DFT results

compound  space group  case  functional  remark  result
InGaZnO4  P2/m  Sn on In's site next to Zn on Ga's site, with its cations ordered, on the In site with 6 O neighbours at a mean 2.19 Å, net spin 1 μB at charge +1 and 0 μB at charge 0  HSE06  such values missed their lab check  effective vibrational quantum ħΩ at charge +1 along the generalized coordinate Q between charge states +1 and 0 26 meV; reorganisation energy λ for q = 0, starting at the q = +1 equilibrium geometry 1.08 eV; SHR in charge state 0, from the geometry of charge state +1 29; effective vibrational quantum ħΩ at charge 0 along the generalized coordinate Q between charge states +1 and 0 32 meV; full width at half maximum of the emission band at 0 K for electron capture at charge +1 0.50 eV
SiO2 on InGaZnO4 (both amorphous)  -  In atom (bonded to 4 O at 2.12 to 2.18 Å and 1 N at 2.14 Å; bonded to the added N; 0.9 Å into the amorphous InGaZnO4 from the interface) at an O vacancy with added NH (charge 0; 1.6 Å into the amorphous InGaZnO4 from the interface) in a stack  r2SCAN ΔSCF on HSE06 geometries  atoms' shifts narrowly missed their lab check; one small model of the interface  In 3d core-level shift relative to the same atom in the defect-free structure -0.15 eV
InAs:Sn (F-43m, N_Sn = 5.6×10²⁰ cm⁻³, 3.12% of As sites)  -  neutral dopants in a periodic supercell, lattice constants fixed at the undoped r2SCAN+rVV10 values, without SOC  r2SCAN  not checked against measurements  VBM position above EF in the charged, jellium-compensated undoped cell with the same hole count 0.181 eV
amorphous In-Ga-Zn oxide (In:Ga:Zn = 10:1:1)  -  In atom (bonded to 5 O; 3.38 Å from the defect) at interstitial H (charge +1; as a hydroxyl; nearest metals In at 2.6 Å, Ga at 2.7 Å, In at 2.7 Å, In at 3.3 Å and In at 3.4 Å)  LAK on r2SCAN geometries  such values missed their lab check, which had only other elements; a learned potential made the glass; includes a lasting rearrangement of the glass  ¹¹⁵In NQCC (C_Q) 190 MHz